Simulation summary

Within HSE06+D3(BJ)//r²SCAN+rVV10, a 2-atom In cluster on monolayer 1T-PtSe2 (lowest form found, unreacted with the surface) (remark: the same calculation in r2SCAN+rVV10 missed its lab check; the program warned about an electronic state) is found to have an energy gain per atom on clustering of isolated adatoms (positive if clustering is favourable) of 0.02 eV, an E_detach (one atom to an isolated adatom) of 0.05 eV and an average binding energy per atom of the supported cluster, free-atom reference (positive = bound) of 1.85 eV.
Within r²SCAN+rVV10, polar orthorhombic Hf₀.₅Zr₀.₅O₂ (space group Pca2_1) with 12.5% of the cations replaced by Al and 6.25% by W (zero stress, one Hf₁₃Zr₁₃Al₄W₂O₆₄ SQS supercell, coherent switching path through the t-phase) (remark: not checked against measurements; the tetragonal structure is distorted; the reversed state isn't stable) is found to have an energy barrier to the tetragonal phase of 11.3 meV per formula unit.
Bi(Zr) in zirconium disilicide (ZrSi₂) [#63] was studied in r2SCAN (remark: not checked against measurements), where its solution energy of Bi relative to bulk Bi and bulk Zr equals 5.89 eV.
polar orthorhombic (Pca21) Hf0.5Zr0.5O2 with Zn on 3.12% of the cation sites and compensating vacancies on 1.56% of the O sites ((001) film at -2% biaxial strain, one quasi-random Zr16Hf15ZnO63 cell, uniform polarization reversal with the polar and spacer layers swapping roles) was studied in HSE06 on r²SCAN+rVV10 geometries (remark: not checked against measurements), where its energy barrier for polarization reversal equals 59.5 meV per formula unit.
Within rev-vdW-DF2, the band of the O-H stretch of OH bonded to Hf (one mode per cell) at the reacting site after the step O-H* + O-Hf(OH)3* → (O)2Hf(OH)2* + H2O (earlier: HfCl4 binds at O-H and loses Cl as HCl, then H2O replaces the grafted group's Cl with OH, releasing HCl (three times)) on hydroxylated m-HfO₂(1̄11) with 2.3 terminal and 2.3 bridging OH groups per nm² (1.3 nm² supercell) (remark: the product may have lower forms) is found to have a mean length of the bonds involved in the stretch of 0.964 Å.
Within r2SCAN, Cl interstitial in 1:1:2 (In:Ga:Zn) amorphous In-Ga-Zn oxide (charge -1, as a chloride ion, with Cl bonded to Zn at 2.42 Å, Ga at 2.54 Å, Zn at 2.61 Å) (remark: a learned potential made the glass) is found to have a highest harmonic vibrational frequency of the defect atoms (host fixed) of 256 cm-1 and an AIM charge q(Cl) of that atom of -0.69 e.
Within r²SCAN+rVV10//rev-vdW-DF2, the reaction NiCp(NO)* → Ni(NO)* + (Cp)* on Al/Ni-terminated NiAl(110) precovered with 10.7 H per nm² (0.94 nm² surface supercell) (remark: the same calculation in rev-vdW-DF2 missed its lab check on clean surfaces' barriers; the layer rearranges into a higher form than its reference, and a lower one may exist; the barrier may be too high, as the path starts above the reactants' lowest state; the saddle has no imaginary mode on a rigid slab) is found to have a reaction barrier measured from the adsorbed reactant of 3.75 eV.
Nᵢ in zinc-blende carborundum (3C polytype, charge 0, C2v symmetry, atom: the defect's N, with 1 C and 2 Si as neighbours) was studied in r2SCAN, where its largest wavenumber from the one-atom partial Hessian (rest of the lattice frozen) equals 969 cm-1, its Einstein-oscillator wavenumber ν̃_E for one atom vibrating along its second-stiffest axis in an otherwise rigid lattice equals 916 cm-1 and its lowest principal Einstein frequency of the atom with the rest of the lattice held fixed equals 288 cm-1.
Within RPBE//r²SCAN+rVV10, the reaction Si3H8(g) → SiH(SiH3)2* + H* (dissociative adsorption; SiH(SiH3)2 goes to the Ge rest atom and H to the Ge adatom) at an adatom and the nearest rest atom (bare Ge and bare Ge) on 2×2 adatom structure of clean Ge(111) (surface cell area 1.66 nm²) (remark: r2SCAN+rVV10 missed its lab check on barriers) is found to have a barrier height referenced to the adsorbed state of 1.03 eV, an ETS relative to separated reactants of 1.29 eV, a reverse barrier of 0.48 eV and a maximum uphill energy along the reaction pathway, from any state to any later one of 1.29 eV.
Within r2SCAN, B bound to the C vacancy in tungsten monocarbide (WC) [#187] (B adjacent to 6 W and 2 C) (remark: rough, from a coarse k-mesh) is found to have a trace of the relaxation volume tensor of 1.8 Å3.
Within r2SCAN, an H atom (neighbours Zn at 1.72 Å (which has 3 O), In at 1.87 Å (3 O); nearest O at 2.65 and 2.77 Å) at an O vacancy with one H 3.3 Å away (charge 0; as H on metal; the missing O was bonded to 1 In and 2 Zn; the metals nearest to the vacant site are In at 2.0 Å, In at 2.0 Å, In at 2.6 Å, In at 2.7 Å and In at 3.8 Å) in In-Zn-O in the amorphous phase (In:Zn at. ratio 2:1) (remark: not checked against measurements; a learned potential made the glass; it may ionize in a larger cell; this form is never the stable one in HSE06) is found to have a one-third of the trace of the ¹H hyperfine tensor of 121 MHz, a smallest-magnitude principal value of the ¹H hyperfine tensor of 119 MHz, a principal hyperfine parameter Aii of ¹H (second largest in magnitude) of 120 MHz and a largest-magnitude eigenvalue of the ¹H hyperfine matrix of 124 MHz.
Within r2SCAN, Cr(Al) in aluminium arsenide (AlAs) (charge-state-specific ground-state geometry) (remark: not checked against measurements) is found to have a min eig(Pij), elastic dipole tensor, q = -1, EF − E_VBM = 0 (positive for expansion) of -1.2 eV, an intermediate principal value of the elastic dipole tensor (positive = expansive) for charge state -1, Fermi level at the VBM of 3.2 eV and a P1 in the -1 charge state for EF = Ev (elastic dipole principal values ordered P1 ≥ P2 ≥ P3, positive for dilatation of the crystal) of 3.2 eV.
A Zn atom (bonded to 4 O; 3.97 Å from the defect) at an O vacancy (charge 0; the missing O was bonded to 3 Ga; nearest metals Ga at 1.5 Å, Ga at 1.6 Å, Ga at 2.1 Å, Ga at 3.6 Å and Ga at 3.7 Å) in Ga-Zn-O in the amorphous phase (Ga:Zn at. ratio 5:1) was studied in HSE06 on r²SCAN geometries (remark: such values missed their lab check; a learned potential made the glass), where its ⁶⁷Zn NMR quadrupolar coupling parameter C_Q equals 27.0 MHz.
Ru at the (221)[11̄0] Σ9 STGB of fcc Rh (substitutional at Rh site, 4.62 solute atoms/nm²) was studied in r²SCAN + Landauer transport (remark: this method missed its lab check on pure metals' clean boundaries; may not be converged), where its change in specific resistance relative to the clean grain boundary equals 0.076 fΩ m², its specific resistance equals 0.480 fΩ m², its ⟨R⟩, average electron reflection probability equals 52.0 % and its specific Landauer conductance (per unit area) equals 1.084 ×10¹⁵ S/m².
TaF5 adsorbed on Si-terminated TaSi2(10-12) precovered with 3.9 N(CH3)2 per nm² (1.53 nm² cell) was studied in r²SCAN+rVV10//rev-vdW-DF2 (remark: the same calculation in rev-vdW-DF2 missed its lab check on clean surfaces; it binds differently on the clean surface), where its change in adsorbate binding energy from the clean surface (positive = weakened, negative = strengthened) equals 0.49 eV.
Within r²SCAN+rVV10, the band of the O-C stretch of CH3 bonded to O (the higher in wavenumber of 2 such; 2 modes per cell) at the reacting site after the step Hf-O-H* + Ti(OMe)4 → Hf-O-Ti(OMe)3* + MeOH (earlier: HfCl4 binds at O-H and loses Cl as HCl, then H2O replaces the grafted group's Cl with OH, releasing HCl (three times)) on (101) surface of α-cristobalite SiO₂ with 4.9 Q³ silanols/nm² (1.6 nm² supercell) (remark: not checked against measurements; the product may have lower forms) is found to have an absolute IR intensity A per cell (E-field perpendicular to the surface) of 240 km/mol.
The reaction In(CH3)3(g) → In(CH3)2* + CH3* (dissociative adsorption; In(CH3)2 goes to the N atom and CH3 to the In atom) at two bonded surface atoms (bare In and bare N) on clean InN(112̄0) surface (surface cell area 1.40 nm²) was studied in ωB97M-V//r²SCAN+rVV10 (remark: not checked against measurements), where its reaction energy ΔE, separated reactants → product equals -2.26 eV.
Within r2SCAN, a Pt atom (bonded to 1 N at 2.04 Å and 7 Pt at 2.66 to 2.96 Å; bonded to the added N; in the electrode's outer plane) at interstitial N (1.2 Å outside the electrode's outer plane) in a stack of m-HfO₂(010) between Pt(111) electrodes (remark: one small model of the interface) is found to have a Bader charge on Pt in the ground state of 0.09 e.
polar orthorhombic (Pca21) ZrO2 with N on 1.56% of the anion sites and H on 1.56% of the anion sites (stress-free, Zr32O62NH cell, uniform polarization reversal through the tetragonal structure) was studied in HSE06 on r²SCAN+rVV10 geometries (remark: not checked against measurements), where its energy barrier for polarization reversal equals 38.7 meV per formula unit.
A C atom (bonded to 3 H and C; one of 4 alike) of intact adsorbed Hf(NEtMe)4 on bare Mo(110) (coverage 0.65 per nm²) was studied in RPBE ΔSCF on r²SCAN+rVV10 geometries (remark: its lab check passed, but had no case like this; a charge-transfer final state, so the main line may lie higher), where its EB(C 1s) (EF = 0, calibrated to one experimental line) equals 285.42 eV.
Within r²SCAN with half a core hole, an O atom (neighbours Ga at 1.91 Å (which has 4 O), Ga at 1.92 Å (4 O), In at 2.28 Å (5 O), In at 2.38 Å (6 O)) in amorphous In-Ga-Zn oxide (In:Ga:Zn = 1:2:1) (defect-free, quenched sample 5, 1 eV broadening, energy scale calibrated to ZnO's measured peak) (remark: not checked against measurements; a learned potential made the glass) is found to have an O K-edge absorption cross section at the 1st of 4 peaks of 0.97 Mb, an O K-edge absorption cross section at the 2nd of 4 peaks of 1.06 Mb, an O K-edge XANES peak cross-section (peak 3 of 4) of 1.04 Mb and an oxygen K-edge X-ray absorption cross section at peak 4 of 4 of 0.44 Mb.
Within HSE06 on r²SCAN+rVV10 geometries, Ca/Ge co-substituted GaN in the layered hexagonal phase, kept flat, with cation-site fractions of 25% and 25%, respectively (fully relaxed, single Ga₂₄Ca₁₂Ge₁₂N₄₈ SQS) (remark: this method missed its lab check) is found to have a calculated Eg (counting any defect levels) of 1.61 eV.
The reaction In-O + H2 → In-H + H-O of one molecule with one In-O bond in InGaZnO₄ in non-crystalline form (lowest value found among bonds of this type) was studied in PBE0-D3(BJ) on r²SCAN+rVV10 geometries (remark: barely checked against measurements; a learned potential made the glass; probably about 0.2 eV too low, to judge by coupled cluster on molecules; the search is unsure in glasses with a metal; reducing the cations instead may be far more favourable; includes a lasting rearrangement of the glass), where its transition-state energy relative to the gas-phase molecule and pristine glass equals 0.56 eV.
A gain peak (mostly the symmetric C-H stretch of CH3 bonded to Si) in the infrared difference spectrum (after less before, reacting groups only, field normal to the surface, 20 cm-1 line width) of the step SiH3CH3(g) → SiH3* + CH3* (at the two atoms of one dimer (bare Si and bare Si)) on otherwise H-passivated Si(001)-(2×1) surface (2.4 nm² supercell) was studied in r²SCAN+rVV10 (remark: the product may have lower forms), where its band position (harmonic approximation) equals 3022 cm-1.
Within r2SCAN, S on N's site next to a vacancy of N in wurtzite GaN [P63mc] (charge +1, C1 symmetry, local vibrational mode: the 3rd highest of 3, in a phonon gap) is found to have a fraction of the mode's kinetic energy localized on the defect's S atom of 0.74, a fractional contribution to the mode kinetic energy from a Ga neighbour 2.28 Å away from the S of the defect of 0.12, a fractional contribution to the mode kinetic energy from a Ga neighbour 2.33 Å away from the S of the defect of 0.06 and a vibration angle of the defect's S atom with respect to the c-axis of 84 deg.
the third transition state in the aqueous cleavage of the Si-O bond of Si(OSiH3)(OH)F-OSiH3 (a cluster model of SiO2) by HF with H3PO4 (3 further explicit waters, etchant at 1 mol/L, its parts already together, associative path; at this point: Si-O breaks) was studied in B3LYP-D4/C-PCM, where its Si-O bond distance (bond to the leaving group) equals 2.222 Å and its absolute value of the imaginary frequency equals 149 cm-1.
Within PBE0-D3(BJ) on r²SCAN+rVV10 geometries, the reaction Hf-O + NH3 → Hf-NH2 + H-O of one molecule with one Hf-O bond in HfAl₂O₅ in non-crystalline form (single 3.89 Å bond chosen for low ETS, 6 O around the attacked Hf, 1 Al and 2 Hf around the leaving O, whose other bonds make 64°, 67° and 134° with this one) (remark: a learned potential made the glass; the attacked bond doesn't fully break; a higher saddle may lie on the way) is found to have a calculated Eg (Γ point, TS) of 6.50 eV.
An ordered monolayer of the sulfonic acid C6H6O3S (R-SO3H → RSO3* + ½ H2, R = phenyl) on bare (111)-oriented aluminum surface (coverage 4.84 molecules nm⁻², 2 per surface cell) was studied in BEEF-vdW on rev-vdW-DF2 geometries (remark: this kind of calculation missed its lab check; such changes were mostly too negative; a thicker slab binds a little more weakly), where its ΔΦ equals -1.94 eV.
GaP (F-43m) with 6.25% of the P atoms replaced by Te (1.5×10²¹ cm⁻³) (periodically repeated neutral dopants, lattice constants fixed at the undoped r2SCAN values, no SOC) was studied in HSE06 on r²SCAN geometries (remark: not checked against measurements), where its VBM energy of the doped crystal relative to the pristine VBM, after alignment at the host cores equals -0.050 eV, its unfolded spectral weight of the valence band maximum equals 99 %, its Te character of the VBM equals 7.3 %, its doping-induced conduction band edge shift (aligned at the host cores) equals -0.222 eV, its unfolded weight at the conduction band edge Ec equals 75 % and its projection of the CBM state onto Te equals 4.8 %.
interstitial-type O defect near the boundary of non-crystalline HfO₂ on non-crystalline InGaZnO₄ (interface 1, 0.0 Å deep in a-HfO₂, charge +2 bonded to 2 O, charge -2 bonded to 1 Ga + 1 Hf + 1 Zn) was studied in HSE06 (remark: one site in one model; includes a wider rearrangement of the stack; the defect moves or rebonds away from this site; its depth differs with its charge; this method missed its lab check), where its U_eff (q = +1) equals 0.28 eV.
Within HSE06 on r²SCAN geometries, an In atom (bonded to 6 O at 2.08 to 2.32 Å) in amorphous In-Ga oxide (In:Ga = 3:1) (defect-free, quenched sample 7) (remark: such values missed their lab check, which had only other elements; a learned potential made the glass) is found to have a QCC C_Q for In-115 of -162 MHz.
An ordered monolayer of the carboxylic acid C11H5F17O2 (R-COOH → RCOO* + ½ H2, R = 1H,1H,2H,2H-perfluorodecyl) on bare Nb(110) (3.26 molecules per nm², 1 per cell) was studied in rev-vdW-DF2 (remark: not checked against measurements), where its work function of the unfunctionalized surface equals 4.68 eV.